{"formula": "alpha-quartz silicon dioxide", "sg": "P3_221", "case": "H at an interstitial site neighboring a substitutional Ga impurity at the Si site, lowest-energy configuration for each charge state", "xc": "HSEsol", "remark": "the supercell may bias an open shell's anisotropy; not checked against measurements", "change in formation energy per unit tensile biaxial strain in the (001) plane for charge state +1 with the Fermi level at the valence band maximum [meV/%]": -33, "lowest slope of formation energy vs. tensile strain among defect orientations, uniaxial stress along [100], charge +1, Fermi level at the valence band maximum [meV/%]": -36, "formation energy change per unit tensile strain under [100] uniaxial stress, highest value over orientations, q = +1, E_F at the valence band maximum [meV/%]": 6}
{"formula": "H transfer from adsorbed SiH3CH3 to the surface, leaving adsorbed SiH2CH3, on Si-terminated C54-TiSi2(111) already bearing 3.7 N(CH3)2 per square nanometer", "case": "in-plane cell area 1.36 nm²", "xc": "optB88-vdW//rev-vdW-DF2", "remark": "not checked against measurements", "reaction energy relative to isolated adsorbed species, without coadsorbate interactions [eV]": -0.05}
{"formula": "hydroxylated hexagonal La2O3(0001), with 10.0 OH per nm²", "case": "Cl atom (in Cl3Zr; bonded to Zr) of the adsorbed product of the step O-H* + ZrCl4 → O-ZrCl3* + HCl, coverage 0.83 per nm²", "xc": "r²SCAN on r²SCAN+rVV10 geometries", "remark": "one of several forms of this termination; the surface is metastable, as it has a lower form; the product may have lower forms", "ground-state Bader charge of Cl [e]": -0.73}
{"formula": "borophosphosilicate glass (Si28B6P4O75, B:P:Si = 3:2:14)", "case": "reaction P-O + HCl → P-Cl + H-O of one molecule with one P-O bond, at one 1.57 Å bond between the attacked P (bonded to 4 O) and the leaving O (bonded to 1 P and 1 Si, bond angle 151°), selected for its low transition state", "xc": "PBE0-D3(BJ) on r²SCAN+rVV10 geometries", "remark": "the glass is a bond-switching model; the highest of 3 saddles", "computed electronic gap of the cell at k = 0 in the transition state (TS) [eV]": 7.50}
{"formula": "Ge substituting for one Si atom at a depth of 0.4 Å in Sc-terminated ScSi(010)", "case": "cell axes ordered c < a < b", "xc": "BEEF-vdW on rescaled rev-vdW-DF2 geometries", "remark": "the same calculation in rev-vdW-DF2 missed its lab check on pure metals; run without spin, though it may be magnetic", "Ge_Si defect formation energy with chemical potentials from solid Ge and solid Si [eV]": -0.06}
{"formula": "diamond cubic elemental silicon", "sg": "Fd-3m", "case": "Ni at an interstitial site neighboring a substitutional In atom, total magnetic moment 1 μB for q = 0 and 0 μB for q = -1, metastable configuration at q = -1", "xc": "r²SCAN + one-dimensional multiphonon theory with HSE06 coupling", "remark": "from an extrapolated curve; other routes probably dominate; such values missed their lab check badly, and real capture can be far faster", "hole capture cross section by direct multiphonon emission at 300 K for the defect in charge state -1 [cm²]": 2.9e-23}
{"formula": "non-crystalline In–Ga–Zn oxide with [In]:[Ga]:[Zn] = 4:1:1", "case": "O atom (bonded to 2 In and 1 Zn; 3.10 Å from the defect) at an O vacancy (charge 0; the missing O was bonded to 3 In and 1 Zn; nearest metals In at 1.9 Å, In at 2.2 Å, Zn at 2.5 Å, In at 2.6 Å and Ga at 3.2 Å)", "xc": "HSE06 on r²SCAN geometries", "remark": "such values missed their lab check; a learned potential made the glass", "nuclear quadrupole coupling constant C_Q of ¹⁷O [MHz]": 5.60}
{"formula": "reaction AlH2(Cp)* → AlH(Cp)* + H* on Al/Cu-terminated η2-CuAl(001) (axes b < c < a)", "xc": "harmonic transition-state theory on r²SCAN+rVV10//rev-vdW-DF2", "remark": "the same calculation in rev-vdW-DF2 missed its lab check on barriers; no saddle was found on the path", "log10(k_f/s⁻¹) at 200 °C": 9.1, "log10(k_f/s⁻¹) at 300 °C": 10.0, "log10(k_f/s⁻¹) at 400 °C": 10.6, "log10 of the site-normalized backward rate constant in s⁻¹ at unit coverages, 300 °C": 13.1, "log10 of the reactive sticking coefficient at 300 °C": 0.0}
{"formula": "tetragonal (P42/nmc) Hf0.5Zr0.5O2 with Al on 6.25% of the cation sites, Ti on 3.12% of the cation sites and compensating vacancies on 1.56% of the O sites", "case": "stress-free, one quasi-random Zr15Hf14Al2TiO63 cell", "xc": "r²SCAN+rVV10", "remark": "not checked against measurements; the tetragonal cell is distorted, and is tetragonal only on average", "computed electronic band gap (counting any defect levels) [eV]": 3.56}
{"formula": "reaction RuCp2* → Ru(cyclo[CCHCHCHCH])(Cp)* + H* on Ru(10-15) precovered with 8.9 O per nm²", "case": "in-plane cell area 1.69 nm²", "xc": "harmonic transition-state theory on optB88-vdW//rev-vdW-DF2", "remark": "the same calculation in rev-vdW-DF2 missed its lab check on clean surfaces' barriers; the layer has a lower arrangement that the search missed; the layer rearranges into a higher form than its reference, and a lower one may exist; the search may have missed a lower arrangement of the layer; may be too fast, as any rise to the separated fragments isn't counted", "log₁₀ of the reaction probability per gas-surface collision at 300 °C, without blocking by the layer": 0.0}
{"formula": "HBr/MgO(100) (8.5 molecules nm⁻² adsorbed on the clean surface)", "case": "surface area of 1.41 nm² per cell", "xc": "RPBE//r²SCAN+rVV10", "remark": "a rebuilt layer, which a real surface needn't reach", "modification-induced vacuum level shift, measured against the potential deep inside the slab [eV]": 2.14}
{"formula": "transition state of the gas-phase oxygen transfer Ir(acac)(cod) + N2O → IrO(acac)(cod) + N2", "case": "triplet path; acac: acetylacetonate, cod: 1,5-cyclooctadiene", "xc": "ωB97X-D3(BJ)", "length of the breaking N–O bond [Å]": 1.50, "Mayer bond order of the breaking N–O bond": 0.75, "forming Ir–O bond length [Å]": 2.13, "Ir–O Mayer bond order (forming bond)": 0.62}